RbMgNaTe₂ (I-4m2, No. 119) was studied in PBEsol, where its E_f equals -0.91 eV per atom.
Y₃TaO₇ (Cmcm, No. 63) was studied in MACE-MPA-0 (machine-learned potential), where its E_f equals -3.56 eV per atom.
Within PBEsol, LiIr₂AgO₆ (R3, No. 146) is found to have an E_f of -0.80 eV per atom.
Within PBEsol, CrRh₄NiZn₂ (P4/mmm, No. 123) is found to have an E_f of -0.13 eV per atom.